Calculated properties

monoclinic ZrO2 (P21/c), Ag on Zr's site, charge -2, spin 1/2, about C1 symmetry, nucleus: Zr with 7 O at 1.99 to 2.28 Å, 3.71 Å from the atom with the most spin / HSE (remark: hardly checked against measurements for such a metal; the isotropic part lacks core polarization) / axial ⁹¹Zr hyperfine coupling b (A∥ = a + 2b) -1.28 MHz